Sr2ZrTiO6 [I4/m] / DFT-PBEsol (remark: doubtful) / electron band mass: 0.75 mₑ